DFT results

tetragonal Sb4AlN5 (space group I-4m2) by HSE06 => enthalpy of formation 0.6 eV atom⁻¹